Calculated properties

- orthorhombic FeMn2Pt2Ni4 (space group Immm): r2SCAN (remark: not the ground state; doubtful) Debye temperature from elastic constants 361.0 K